ZrHfO4 (P2_1), Cr substitutional on Hf (CrHf), alloy with ordered site occupancies | r²SCAN with HSE06 band edges (remark: this method missed its lab check on levels) | zero-phonon line for electron capture in charge state 0: 3.69 eV | relaxation energy for electron capture in charge state 0: 1.20 eV | average phonon energy ⟨ħω⟩ for electron trapping at a defect of charge 0: 70 meV | Huang–Rhys factor S (lower bound, electron capture, q = 0): 17.2 | classical energy barrier to non-radiative electron capture by the defect in charge state 0: 1.30 eV | emission linewidth at 300 K for electron capture by the 0 charge state: 0.73 eV
surface reaction CH2CHCCH_ads → CH2CHCC_ads + H_ads on single-crystal Mo(110) | harmonic transition-state theory on rev-vdW-DF2 (remark: this method missed its lab check on barriers) | 200 °C forward rate constant, log10(k/s⁻¹): 2.8 | 300 °C forward rate constant, log10(k/s⁻¹): 4.7 | 400 °C forward rate constant, log10(k/s⁻¹): 6.0 | log10 of the reverse reaction rate per site in s⁻¹ at unit coverages and 300 °C: 3.7 | log10 of the reaction probability per incident gas molecule at 300 °C: 0.0
NH2/Mo3Si(110) adlayer system with Si termination, supercell area of 1.35 nm² | rev-vdW-DF2 (remark: not checked against measurements; the surface itself rearranges) | E_f per adsorbate at 11.8 nm⁻² (average, referenced to NH3(g) and H2(g)): -0.37 eV | E_f per adsorbate at 14.8 nm⁻² (average, referenced to NH3(g) and H2(g)): -0.11 eV
hydroxylated m-ZrO2(-111) surface (4.5 bridging OH/nm²), reaction C6H11O* + H2 → C6H12O + H* at a full inhibitor layer of 3-hexyne (bound by hexyne + H* → C6H11*; 3.0 per nm²), surface cell area 1.33 nm² | HSE06-D3(BJ)//r²SCAN+rVV10 (remark: r2SCAN+rVV10 missed its lab check on layers' densities and losses; a higher saddle may lie on the way) | reaction barrier from the adsorbed state: 1.25 eV | transition-state energy referenced to the reactants at infinite separation: 1.18 eV
orthorhombic Hf0.5Zr0.5O2(100) on amorphous SiO2, Zr atom (bonded to 6 O at 2.04 to 2.25 Å; 2.3 Å from the defect's centre; 1.0 Å into the orthorhombic Hf0.5Zr0.5O2 from the interface) at an O vacancy (charge -1; spin moment 1 μB; 0.3 Å into the orthorhombic Hf0.5Zr0.5O2 from the interface) in a stack | PBEsol ΔSCF on HSE06 geometries (remark: atoms' shifts narrowly missed their lab check; one small model of the interface; the alloy is an ordered stand-in) | initial-state part of the Zr 3d shift (relative to the mean line inside the orthorhombic Hf0.5Zr0.5O2 without the defect): -0.65 eV
gaseous ScCl2(NEt2) | PBE0-D3(BJ) | d_Sc-Cl (central atom-ligand bond): 2.317 Å | d_Sc-N (central atom-ligand bond): 1.947 Å | central Sc atomic charge from intrinsic atomic orbitals: 1.29 e | Bader partial charge on the Sc centre: 1.98 e
(2×1)-reconstructed Si(100) surface with one H per dimer atom, of which 0.8 per nm² are then replaced with Cl, recoil ejection of Cl from the surface, PKA: outermost Cl with 1 Cl–Si bond to the surface, direction: outward normal, cell: 1.18 nm², temperature: 0 K | r2SCAN (remark: this method missed its lab check on differences between elements' cohesive energies) | energy required to fully detach neutral Cl without re-optimisation of any atomic positions: 4.14 eV
surface decomposition of AlClF* to AlCl* + F* on the Al termination of Al3Ta(110) | r²SCAN+rVV10//rev-vdW-DF2 (remark: this method puts whole depositions too far uphill) | energy of reaction with all species adsorbed separately: 0.80 eV
fragmentation of a free CrH molecule into Cr⁺ + H⁻ by inelastic electron scattering | r²SCAN-D4//ωB97X-D3(BJ) (remark: not checked against measurements) | thermochemical threshold Eth(0 K): 8.84 eV
(C, O)-codoped wurtzite AlN (2.08% and 2.08% of anion sites, respectively), single-domain configuration, supercell of Al48CN46O, σij = 0 for all components | LDA (remark: not checked against measurements) | elastic stiffness C11: 393 GPa | elastic stiffness C12: 145 GPa | elastic stiffness C13: 109 GPa | elastic stiffness C33: 346 GPa | elastic stiffness C44: 115 GPa
α-AlF3(01-12) plus one AlF3 unit, ligand transfer F* + BCl3 → Cl* + BFCl2, which hands Cl to the added Al atom (originally bonded to 5 F), 1.92 nm² supercell | HSE06-D3(BJ)//r²SCAN+rVV10 (remark: r2SCAN+rVV10 missed its lab check on barriers; a higher saddle may lie on the way; much of the barrier may be the way back from a partly reacted state; the barrier may be largely the molecule's release from another site) | energy barrier from the adsorbed state: 1.17 eV | energy of the TS referenced to the separated reactants: 0.20 eV | reverse activation barrier relative to the adsorbed products: 0.91 eV | largest cumulative energy rise from any state to a later one on the reaction and desorption pathway: 1.17 eV
Si-terminated IrSi(011) surface with one Si atom at 1.5 Å depth replaced by Sn, indexed with b < a < c | r²SCAN+rVV10 on rescaled rev-vdW-DF2 geometries (remark: the same calculation in rev-vdW-DF2 missed its lab check on pure metals; metastable, as the impurity lies lower away from the site; reference state: a whole plane shifted sideways, so it may depend on the slab's size) | segregation energy E_seg with respect to the same type of site at a depth of 4.5 Å (negative if this site is favoured): 0.16 eV
Sc_Al substitutional defect at the Al3Sc(111)/Ru(0001) coincidence-lattice interface, 1 antisite/0.87 nm², supercell matching 3:13 surface cells, rotation θ = 16.1°, ε(Ru) = 2.7%, 2.7% | RPBE (remark: the same calculation in r2SCAN missed its lab check; an idealized interface, with no sites tried inside the Ru; the conductor would break within itself first) | change in work of separation per antisite atom (Rice–Wang), antisite on the Ru fracture surface, negative for embrittlement: -0.13 eV
bare c(4×4)β-reconstructed GaAs(001) surface, reaction SiH4(g) → SiH3* + H* (dissociative adsorption) at the two atoms of one dimer (bare As and bare As), dimer in the middle position of its block, in-plane cell area 1.28 nm² | HSE06-D3(BJ)//r²SCAN+rVV10 (remark: r2SCAN+rVV10 missed its lab check on barriers) | energy barrier measured from the adsorbed state: 1.64 eV | apparent barrier referenced to separated reactants: 1.26 eV | maximum uphill energy along the reaction pathway, from any state to any later one: 1.64 eV
a-Si3N4 surface bearing 4.3 NH2 groups and 4.3 NH groups per nm², HfCl4 adsorbed on a full inhibitor layer of butanoic acid (bound by nPrCOOH + NH2* → C4H7O2* + NH3; 4.3 per nm²), surface cell area 1.16 nm², p = 10 Pa | transition-state theory on rev-vdW-DF2//r²SCAN+rVV10 (remark: not checked against measurements; one patch of a glass that a learned potential made; the slab has a lower form; with estimated vibrations) | log10 θeq of the intact molecule at 250 °C, neglecting reactions: -6.2
a single Rh adatom on α-cristobalite SiO2(101) with 4.9 F per nm², unreacted with the surface | HSE06+D3(BJ)//r²SCAN+rVV10 (remark: the same calculation in r2SCAN+rVV10 missed its lab check; an atom lies within the surface) | energy released on adsorbing a free atom from vacuum (positive if exothermic): 0.54 eV
isolated neutral Br–Ta atom pair, lowest-lying electronic state obtained | scalar-relativistic r²SCAN | HOMO energy at 0.8 Å: -4.08 eV | HOMO energy at 0.9 Å: -4.25 eV | HOMO energy at 1 Å: -4.41 eV | HOMO energy at 1.1 Å: -4.20 eV | HOMO energy at 1.2 Å: -4.01 eV | HOMO energy at 1.3 Å: -4.67 eV
one Ru atom on free-standing pristine graphene, at 6% biaxial tension | rev-vdW-DF2 on r²SCAN+rVV10 geometries (remark: the same calculation in r2SCAN+rVV10 missed its lab check) | binding energy at the global-minimum site with respect to the free atom, positive if bound: 2.55 eV | energy of the transition state for crossing the sheet, with the free atom as zero: 1.02 eV
diamond-cubic Ge (Fd-3m), substitutional Cd (CdGe), at the experimental lattice parameters, charge state -2 | r2SCAN (remark: such values missed their lab check; one k-point can split like atoms by about 0.3 eV) | initial-state Ge 2p core-level shift (CLS) in binding energy vs. pristine bulk, mean over 4 atoms 2.5 Å from the defect centre: -1.09 eV | initial-state Ge 2p core-level shift (CLS) in binding energy vs. pristine bulk, mean over 12 atoms 4.0 Å from the defect centre: -0.49 eV
amorphous InZnO_x (In/Zn = 1/2), O atom (bonded to 2 In and 2 Zn; 3.84 Å from the defect) at interstitial H (charge +1; as a hydroxyl; nearest metals Zn at 2.3 Å, Zn at 2.4 Å, In at 2.4 Å, Zn at 2.4 Å and In at 2.8 Å) | r2SCAN (remark: such values missed their lab check; a learned potential made the glass) | C_Q(¹⁷O): 1.29 MHz | electric-field-gradient (EFG) asymmetry η: 0.58
gaseous Nb(O)Me2, name: dimethyloxoniobium | B2GP-PLYP-D3(BJ)//ωB97X-D3(BJ) (remark: not checked against measurements; a ground state's spin is unsure) | adiabatic EA: 0.91 eV | VDE (anion): 1.35 eV
rhombohedral GeTe, B substitutional on Ge (BGe), using elemental reference phases for the atomic chemical potentials | rev-vdW-DF2 with HSE06 band edges (remark: not checked against measurements) | formation energy (EF = Eg/2): 2.54 eV | energetically most favorable charge state, Fermi level halfway between VBM and CBM: 1 e
anosovite-type Ta3N5, As substitutional on N (AsN), Wyckoff position 8f, coordinated by 4 Ta at 2.12 Å on average | r2SCAN (remark: this charge state isn't settled) | nearest-neighbour distance dNN of As (neighbour: N), charge +3: 1.94 Å | off-center distance of the As dopant, charge state +3: 2.24 Å | nearest-neighbour distance dNN of As (neighbour: N), charge 0: 2.00 Å | off-center distance of the As dopant, charge state 0: 2.04 Å
*SiFCH3 → *CH3 + *SiF on the Si-terminated (10-12) facet of TaSi2 | harmonic transition-state theory on r²SCAN+rVV10//rev-vdW-DF2 (remark: the same calculation in rev-vdW-DF2 missed its lab check on barriers; the barrier may be too low, as DFT didn't follow the whole path) | 200 °C forward rate constant, log10(k/s⁻¹): 2.1 | 300 °C forward rate constant, log10(k/s⁻¹): 3.8 | 400 °C forward rate constant, log10(k/s⁻¹): 5.0 | log10 of the reverse reaction rate per site in s⁻¹ at unit coverages and 300 °C: 1.0
a 4-layer stack of H-MoTe2 in AbA BcB CbC AcA stacking, sites lettered from the bottom, anions in capitals | HSE06-D3(BJ) on r²SCAN+rVV10 geometries (remark: not checked against measurements) | out-of-plane potential difference (top minus bottom, in vacuum): 0.0 mV | out-of-plane 2D polarisation (positive upwards): 0.000 pC/m
gaseous PI3, name: phosphorus triiodide | ωB97M-V without VV10//ωB97X-D3(BJ) (remark: not checked against measurements) | electronic contribution to the mean static polarizability: 20.0 Å^3
ThCr2Si2-type Ru2BaAs2, structure optimized with r2SCAN | LAK | specific Sharvin conductance, (001) plane: 0.197 ×10¹⁵ S/m² | specific Sharvin conductance, (100) plane: 0.315 ×10¹⁵ S/m² | specific Sharvin conductance, (110) plane: 0.305 ×10¹⁵ S/m² | specific Sharvin conductance, (101) plane: 0.308 ×10¹⁵ S/m² | specific Sharvin conductance, (111) plane: 0.300 ×10¹⁵ S/m²
gas-phase dissociative electron attachment e⁻ + AuMe(CO) → AuMe⁻ + CO | B2GP-PLYP-D3(BJ)//ωB97X-D3(BJ) (remark: not checked against measurements) | thermochemical threshold Eth(0 K): 0.94 eV
clean NiSi(010) slab (Miller indices referred to the Pnma cell with b shortest), C atom (bonded to H and 2 C, and to Ni of the surface) of intact adsorbed thiophene, adsorbate coverage of 0.89 per nm² | r²SCAN ΔSCF on r²SCAN+rVV10 geometries (remark: its lab check passed, but had no case like this; the thin slab distorts; the surface is metastable, as it has a lower form) | binding energy of the C 1s photoemission line (zero at the Fermi level, calibrated using one measured line): 284.61 eV
thermal ALD of ruthenium on (0001)-oriented ruthenium by sequential exposure to Ru(acac)2(CO)2 and HCOOH, doses: 10 Pa for 2 s then 100 Pa for 10 s, with 5 s purges, acac: acetylacetonate | a mean-field microkinetic model on optB88-vdW//rev-vdW-DF2 (worse than guessing on published processes) (remark: this model missed its lab check; the model has no sink for the precursor's carbon, so any that stays limits growth; self-limited growth) | net areal density of Ru atoms added per cycle at 400 °C: 1.9 atoms/nm²
the gas-phase dissociative electron attachment e⁻ + PFBr → PBr⁻ + F | PBE0-D3(BJ)//ωB97X-D3(BJ) (remark: not checked against measurements) | thermochemical threshold Eth(0 K): 3.49 eV
a-Ta2O5 slab with 4.7 surface OH per nm², reaction [C5H7O2]* + Ru(tmm)(CO)3 → [C5H7O2]Ru(tmm)(CO)2* + CO (Ru(tmm)(CO)3 = tricarbonyl(trimethylenemethane)ruthenium) at a full inhibitor layer of acetylacetone (enol) (bound by Hacac + OH* → C5H7O2* + H2O; 3.1 per nm²), surface cell area 1.27 nm² | rev-vdW-DF2//r²SCAN+rVV10 (remark: not checked against measurements; one patch of a glass that a learned potential made; the slab has a lower form) | ΔE, separated reactants → adsorbed products: 1.16 eV | ΔE, separated reactants → separated products: 1.17 eV